Task: estimate the DFT-PBEsol result for a 2D sheet of WReS4 (in-plane strain: +0.5%, biaxial).
Answer: work function 4.36 eV